1. Al (space group Fm$\bar{3}$m, cubic), vacancy-mediated Ga diffusion, on Al's site, paired with a vacancy of Al: r2SCAN meta-GGA magnetic moment of Ga in the lowest-energy state 0 μ_B, defect relaxation volume in the ground state -3.5 Å³, shortest Ga-Al distance in the lowest-energy state 2.79 Å